Relaxed structures from a DFT study of the reaction SiH2I2* → SiHI2* + H* on Ru/Si-terminated CsCl-type RuSi(110) precovered with 3.1 PF3 per nm²

They can include metastable forms and reference structures, such as a clean host or a free molecule. Learned potentials proposed many of the starting structures, and made any amorphous part.

A slab (F9P3Ru32Si32), relaxed in rev-vdW-DF2 with the first 32 atoms held:
76
Lattice="10.1525 0 0 -3.3842 9.5719 0 0 0 22.5" pbc="T T F"
Ru 0.846 1.196 6
Si 3.384 1.196 6
Ru 5.922 1.196 6
Si 8.46 1.196 6
Si 0 3.59 6
Ru 2.538 3.59 6
Si 5.076 3.59 6
Ru 7.614 3.59 6
Ru -0.846 5.982 6
Si 1.692 5.982 6
Ru 4.23 5.982 6
Si 6.768 5.982 6
Si -1.692 8.375 6
Ru 0.846 8.375 6
Si 3.384 8.375 6
Ru 5.922 8.375 6
Si 0 0 8.072
Ru 2.538 0 8.072
Si 5.076 0 8.072
Ru 7.614 0 8.072
Ru -0.846 2.393 8.072
Si 1.692 2.393 8.072
Ru 4.23 2.393 8.072
Si 6.768 2.393 8.072
Si -1.692 4.786 8.072
Ru 0.846 4.786 8.072
Si 3.384 4.786 8.072
Ru 5.922 4.786 8.072
Ru -2.538 7.179 8.072
Si 0 7.179 8.072
Ru 2.538 7.179 8.072
Si 5.076 7.179 8.072
Ru 0.783 1.241 10.127
Ru 5.921 1.199 10.1
Ru 2.541 3.59 10.1
Ru -0.85 5.984 10.102
Ru 0.909 8.33 10.127
Ru 5.925 8.372 10.102
Si 3.383 1.195 10.157
Si 8.445 1.175 10.164
Si 0.012 3.611 10.164
Si 5.06 3.567 10.178
Ru 7.606 3.596 10.171
Si 1.677 5.961 10.164
Ru 4.24 5.977 10.171
Si 6.787 6.009 10.177
Si -1.69 8.378 10.159
Si 3.401 8.394 10.164
Ru 2.54 0.002 12.072
Ru 4.22 2.379 12.126
Ru 0.842 4.783 12.121
Ru -2.524 7.199 12.128
Ru 4.229 9.567 12.12
Si 5.052 0.01 12.249
Si 1.71 2.373 12.25
Si 6.754 2.374 12.208
Si -1.688 4.808 12.217
Si 3.371 4.766 12.208
Si 5.096 7.19 12.217
Ru 9.296 2.398 12.318
Ru 5.921 4.785 12.336
Si -0.012 7.205 12.259
Ru 2.547 7.171 12.318
Si -3.355 9.57 12.259
P -0.731 2.313 14.527
P 5.885 4.734 14.537
P 2.426 7.262 14.527
F 0.584 1.787 15.229
F 1.496 8.329 15.229
F 8.404 1.408 15.322
F 6.43 3.468 15.312
F 4.509 4.82 15.311
F 1.909 6.002 15.323
F -0.877 3.638 15.373
F 6.661 5.836 15.355
F 3.725 7.561 15.373
